First-principles data

Q: What does r²SCAN+rVV10 give for a 5-atom Ni cluster on bare GaN(10-10) (unreacted with the surface) (remark: this method missed its lab check; the program warned about an electronic state)?
A: The energy of the heaped or upright form less the flat-lying form is 0.49 eV.

Task: estimate the rev-vdW-DF2 result for a cluster of 3 Ru atoms on the clean β-Si3N4(0001) surface (no reaction with the surface) (remark: the same calculation in r2SCAN+rVV10 missed its lab check; an atom lies within the surface; the surface is metastable, as it has a lower form).
Answer: energy of the heaped or upright form less the flat-lying form 1.66 eV

Task: estimate the DFT (PBEsol) result for 3 Mo atoms clustered on an α-cristobalite SiO2(101) surface having 4.9 single surface hydroxyls (one OH per Si) per nm² (no reaction with the surface) (remark: the same calculation in r2SCAN+rVV10 missed its lab check; rests on an intact structure that is metastable against reacting with the surface; the flat form isn't level).
Answer: energy of the heaped or upright form less the flat-lying form 0.34 eV

Task: estimate the DFT (PBEsol) result for 6-atom Sb cluster on H-passivated Si(111) with one H per surface Si atom (no reaction with the surface) (remark: the same calculation in r2SCAN+rVV10 missed its lab check; rests on an intact structure that is metastable against reacting with the surface; the flat form isn't level).
Answer: energy of the heaped or upright form less the flat-lying form -1.98 eV